DFT results

| compound | method | remark | result |
|---|---|---|---|
| tetragonal Pb₂ZrTiO₆(100) [perovskite (110)]/orthorhombic LaScO₃(100) junction | r2SCAN+rVV10 | - | work of separation 2.85 J/m2; shortest nearest-neighbour distance across the interface 2.00 Å; potential step due to the interface dipole 0.483 eV |
| cubic ScS(100)/cubic ZnSe(100) junction | r2SCAN+rVV10 | this method failed a lab check: work of separation | work of separation 0.457 J/m2 |
| body-centered tetragonal In(101)/CsCl-type SmRh(111) junction | r2SCAN+rVV10 | - | work of separation 2.71 J/m2; shortest nearest-neighbour distance across the interface 2.65 Å; junction contact potential 0.219 eV |
| rhombohedral Bi₂Te₂S(0001)/orthorhombic GeS(001) junction, lattice match 2 | r2SCAN+rVV10 | - | work of separation 0.225 J/m2; shortest nearest-neighbour distance across the interface 3.32 Å; potential step due to the interface dipole -0.131 eV |
| ZrN(110) (rock salt structure)–Ba(110) interface | r2SCAN+rVV10 | - | work of separation 2.01 J/m2; work of adhesion (capped at twice the metal surface energy) 0.798 J/m2; equilibrium wetting angle θ_eq 0 degrees; interlayer distance at the interface 2.34 Å |
| cubic BAs(111)B/rhombohedral NaYS₂(0001) junction | r2SCAN+rVV10 | - | work of separation 0.475 J/m2; shortest nearest-neighbour distance across the interface 1.86 Å; potential step due to the interface dipole 2.95 eV |
| Fm-3m Pt(100) on P6/mmm TaB2(10-12) | r2SCAN+rVV10 | - | work of separation 5.28 J/m2; shortest nearest-neighbour distance across the interface 2.11 Å; junction contact potential 1.67 eV |
| Pm-3m RuAl(110) on P21/m Ta2Se3(10-1) | r2SCAN+rVV10 | - | work of separation 1.56 J/m2; shortest nearest-neighbour distance across the interface 2.38 Å; junction contact potential 0.238 eV |